First-principles data

r²SCAN predicts that Sr2Mn2O5 (space group Pbam) has a shear modulus μ of 85 GPa and an elastic modulus of 206 GPa.

r²SCAN predicts that MnTi3O6 (space group I41/amd) has a shear modulus μ of 54 GPa and an elastic modulus of 145 GPa.

r²SCAN+rVV10 gives Zn2GeSiP4 (space group I-4) a shear modulus μ of 57 GPa and an elastic modulus of 142 GPa.

r²SCAN+rVV10 gives CsPtIr2Te6 (space group P-31m) a shear modulus μ of 9 GPa and an elastic modulus of 24 GPa.

r²SCAN+rVV10 predicts that beta-Sr2SiO4 (space group P2_1/c) has a shear modulus μ of 52 GPa and an elastic modulus of 131 GPa.

r²SCAN gives TiRe2FeAl2 (space group C2/m) a shear modulus μ of 65 GPa and an elastic modulus of 175 GPa.

GGA-PBEsol gives YZrAs2 (space group R-3m) a shear modulus μ of 62 GPa and an elastic modulus of 155 GPa.

r²SCAN gives Rh4CuCd5 (space group P4/m) a shear modulus μ of 49 GPa and an elastic modulus of 131 GPa.